Calculated properties

* near-interface dangling-bond defect on a Si atom bonded to three C atoms, in SiO2 on the polar (0001)/(000-1) surfaces of 4H-SiC, 0.8 Å into the 4H-SiC from interface 1, the Si face, (0001), of 4H-SiC against SiO2, total charge 0, reaction: Si• + H2O → Si-OH + H: HISS (remark: one path at one site in one model; the released atom ends up bonded, not free; not checked against measurements) forward barrier 1.27 eV, reverse barrier 2.92 eV, reaction energy (final less initial state) -1.65 eV
* SiO2 on fully strained Si0.75Ge0.25(001) (a∥ = a_Si), Si dangling bond (backed by two Si and one Ge, a model of the Pb1 centre) near the interface, 1.0 Å into the Si0.75Ge0.25 from interface 1, total charge 0, reaction: Si-H + H′2 → Si-H′ + HH′: hybrid DFT (HSE06) (remark: one path at one site in one model; this method missed its lab check) forward barrier 2.59 eV, reverse barrier 2.74 eV, reaction energy (final less initial state) -0.15 eV
* regular Si-Si bond near the SiO2/Si0.5Ge0.5(001) interface with Si0.5Ge0.5 strained to Si, 1.6 Å into the Si0.5Ge0.5 from interface 1, total charge 0, reaction: Si-Si + HF → Si-F + H-Si: HISS (remark: one path at one site in one model; not checked against measurements) forward barrier 2.21 eV
* regular Al-O bond near the interface of Al2O3 on GaN(0001), 1.6 Å into the amorphous Al2O3 from interface 1, the Ga face, (0001), of GaN against Al2O3, total charge 0, reaction: among the atoms of Al-O + HF, a step that breaks O-Al, Al-O and O-Al and forms Ga-O, O-Al, O-Al, O-Al, Al-O and Al-F: hybrid DFT (HSE06) (remark: one path at one site in one model; a more direct path may be much lower; not checked against measurements) forward barrier 0.98 eV, reverse barrier 1.24 eV
* dangling bond on a Si atom back-bonded to two Si atoms and one O atom near the HfO2/SiO2/Si(001) interface (model 2), 0.5 Å into the Si from interface 1, the upper (001) face of Si against SiO2, total charge +1, reaction: Si-H + H on an anion → bare Si + H2: hybrid DFT (HSE06) (remark: one path at one site in one model; the reactants have a lower arrangement; this method missed its lab check) forward barrier 0.85 eV, reaction energy (final less initial state) 0.13 eV
* regular bond between two silicon atoms near the Si(001)/Si4O5N2 interface, 1.0 Å into the Si from interface 1, total charge 0, reaction: among the atoms of Si-Si + HCl, a step that breaks Si-Si and Cl-H and forms Si-H, Si-Cl and Si-H: r²SCAN+rVV10 (remark: one path at one site in one model; a more direct path may be much lower; not checked against measurements) forward barrier 1.03 eV, reverse barrier 0.81 eV
* O-vacancy defect near the Al2O3–4H-SiC(0001) interface, 0.8 Å into the amorphous Al2O3 from interface 1, the Si face, (0001), of 4H-SiC against Al2O3, total charge +1, reaction: H in the O vacancy → the vacancy + H on a nearby anion: hybrid DFT (HSE06) (remark: one path at one site in one model; not checked against measurements) forward barrier 2.58 eV
* host-network oxygen near the interface of a-In3GaZn2O8 covered by a-Al2O3, 3.2 Å into the amorphous Al2O3 from interface 2, total charge +1, reaction: O-H → H on another O, sought towards the channel's middle: hybrid DFT (HSE06) (remark: one path at one site in one model; the bonds that change differ from those named; not checked against measurements) forward barrier 1.07 eV
* Si2=N• dangling bond near the Si3N4/polar Al0.25Ga0.75N interfaces, 3.3 Å into the amorphous Si3N4 from interface 1, the metal face, (0001), of Al0.25Ga0.75N against Si3N4, total charge 0, reaction: N-H + H′2 → N-H′ + HH′: DFT (r2SCAN) (remark: one path at one site in one model; not checked against measurements) forward barrier 1.83 eV, reverse barrier 1.83 eV, reaction energy (final less initial state) 0.00 eV
* V_O near the a-HfO2/a-In3GaZn2O8 interface, 6.3 Å into the amorphous In3GaZn2O8 from interface 2, total charge 0, reaction: the O vacancy + H2 → 2 H on its cations: r²SCAN+rVV10 (remark: one path at one site in one model; may include a change elsewhere in the stack; not checked against measurements) forward barrier 0.68 eV, reverse barrier 1.01 eV, reaction energy (final less initial state) -0.33 eV
* Ge dangling bond with two Ge and one O back bonds near the Ge(001)/GeO2 interface, 0.9 Å into the Ge from interface 1, total charge 0, reaction: Ge-H + HF → Ge-F + H2: DFT (r2SCAN) (remark: one path at one site in one model; not checked against measurements) forward barrier 1.57 eV, reverse barrier 1.65 eV, reaction energy (final less initial state) -0.08 eV
* regular In–O bond near the a-SiO2/a-InGaZnO4 interface (model 2), 0.4 Å into the amorphous SiO2 from interface 1, total charge 0, reaction: In-O + H2O → In-OH + H-O: HISS (remark: one path at one site in one model; the bonds that change differ from those named; an end point may not be fully relaxed; may include a change elsewhere in the stack; the start differs between HSE06 and r2SCAN; not checked against measurements) forward barrier 2.42 eV, reaction energy (final less initial state) 2.15 eV
* regular Al-O bond near the interface of Al2O3 on Ga-terminated GaAs(001), 1.2 Å into the amorphous Al2O3 from interface 1, the upper cation-terminated (001) face of GaAs against Al2O3, total charge 0, reaction: Al-O + H2 → Al-H + H-O: RPBE (remark: one path at one site in one model; not checked against measurements) forward barrier 0.93 eV, reverse barrier 0.47 eV, reaction energy (final less initial state) 0.46 eV
* host-network oxygen near the interface of a-InGa3Zn2O8 covered by a-Al2O3, 1.2 Å into the amorphous Al2O3 from interface 1, total charge +1, reaction: O-H → H on another O, sought towards the channel's middle: HISS (remark: one path at one site in one model; the reactants have a lower arrangement; not checked against measurements) forward barrier 0.42 eV
* a Ga dangling bond (backed by two As and one O) near the interface of Al2O3 on cation-terminated In0.5Ga0.5As(001), 0.5 Å into the In0.5Ga0.5As from interface 1, the upper cation-terminated (001) face of In0.5Ga0.5As against Al2O3, total charge +1, reaction: Ga-H + H on an anion → bare Ga + H2: DFT (r2SCAN) (remark: one path at one site in one model; not checked against measurements) forward barrier 0.65 eV, reverse barrier 0.21 eV, reaction energy (final less initial state) 0.44 eV
* oxygen vacancy near the interface between a HfO2/SiO2 stack and Si0.75Ge0.25(001) strained to the silicon lattice, 0.7 Å into the amorphous SiO2 from interface 1, the upper (001) face of Si0.75Ge0.25 against SiO2, total charge +1, reaction: among the atoms of Si-H-Si, a step that breaks Si-H and forms Si-Si and O-H: DFT (r2SCAN) (remark: one path at one site in one model; a more direct path may be much lower; not checked against measurements) forward barrier 2.32 eV
* near-interface Ga dangling bond backed by three N, SiO2 on the polar faces of GaN, 0.7 Å into the GaN from interface 1, the Ga face, (0001), of GaN against SiO2, total charge 0, reaction: Ga-H + H′2 → Ga-H′ + HH′: hybrid DFT (HSE06) (remark: one path at one site in one model; an end point may not be fully relaxed; more than one step, with one saddle converged; not checked against measurements) forward barrier 0.65 eV
* a regular O atom near the interface of amorphous HfO2 on amorphous InGa3Zn2O8, 1.7 Å into the amorphous InGa3Zn2O8 from interface 2, total charge +1, reaction: O-H → H on another O, sought towards the channel's middle: hybrid DFT (HSE06) (remark: one path at one site in one model; not checked against measurements) forward barrier 0.45 eV, reverse barrier 1.09 eV, reaction energy (final less initial state) -0.65 eV
* a regular Si-Si bond near the interface of SiO2 on Si(001) (model 2), 1.9 Å into the Si from interface 1, total charge 0, reaction: Si-Si + H2 → Si-H + H-Si: HISS (remark: one path at one site in one model; not checked against measurements) forward barrier 2.07 eV, reverse barrier 2.30 eV, reaction energy (final less initial state) -0.22 eV
* V_O near the a-Al2O3/a-InGaZnO4 interface, 1.4 Å into the amorphous Al2O3 from interface 2, total charge +1, reaction: H in the O vacancy → the vacancy + H on a nearby anion: hybrid DFT (HSE06) (remark: one path at one site in one model; may include a change elsewhere in the stack; more than one step, with one saddle converged; not checked against measurements) forward barrier 2.30 eV
* near-interface Ga dangling bond backed by three N, Si3N4 on the polar faces of GaN, 0.6 Å into the GaN from interface 1, the Ga face, (0001), of GaN against Si3N4, total charge 0, reaction: among the atoms of Ga-H + HF, a step that breaks Ga-H, Ga-F, Si-F and N-H and forms Ga-F and H-H: hybrid DFT (HSE06) (remark: one path at one site in one model; a more direct path may be much lower; not checked against measurements) forward barrier 1.56 eV, reverse barrier 1.00 eV
* a regular Zn-O bond near the interface of amorphous Al2O3 on amorphous InGaZn4O7, 0.1 Å into the amorphous InGaZn4O7 from interface 2, total charge 0, reaction: Zn-O + H2O → Zn-OH + H-O: r²SCAN+rVV10 (remark: one path at one site in one model; the bonds that change differ from those named; an end point may not be fully relaxed; more than one step, with one saddle converged; not checked against measurements) forward barrier 1.30 eV
* a Si dangling bond (backed by three Si) near the interface of Al2O3 on Si(001), 0.9 Å into the Si from interface 1, the upper (001) face of Si against Al2O3, total charge 0, reaction: Si• + H2 → Si-H + H: DFT (r2SCAN) (remark: one path at one site in one model; the bonds that change differ from those named; the released atom ends up bonded, not free; the same calculation in HSE06 missed its lab check) forward barrier 0.94 eV, reverse barrier 1.52 eV, reaction energy (final less initial state) -0.58 eV
* a regular Hf-O bond near the interface of amorphous HfO2 on amorphous InGaZn4O7, 0.9 Å into the amorphous HfO2 from interface 1, total charge 0, reaction: Hf-O + H2 → Hf-H + H-O: r²SCAN+rVV10 (remark: one path at one site in one model; the reactants have a lower arrangement; not checked against measurements) forward barrier 0.23 eV, reaction energy (final less initial state) -0.59 eV